Simulation summary

* Al₂PAs(112̄0) surface (space group P6̄m2), slab thickness = 7.3 Å: DFT (LDA) electronic DOS in a window of about ±0.2 eV centered on the Fermi energy 0.256 states/eV per atom